Simulation summary

Crystal & Symmetry & Method & Result \\
\hline
C1 Np1 O5 Rb1 & Pmn2$_{1}$ & r²SCAN & electron density of states mass 24 m_e; effective density of conduction states at 300 K 3e+21 per cm³; distance to the next conduction band of its spin 0.00 eV; distance to the conduction bottom of the other spin 0.27 eV; hole mass 12 m_e; hole density of states mass 7.5 m_e \\
Ag1 Fe1 La1 Mg1 O6 & Pc & r²SCAN+U & field gradient Vzz (Ag) -5.00 ×10²¹ V/m²; field gradient's asymmetry (Ag) 0.30; field gradient Vzz (La) 14.7 ×10²¹ V/m²; field gradient's asymmetry (La) 0.18; quadrupole coupling size (La) 73.4 MHz; highest NQR line (La) 15.7 MHz \\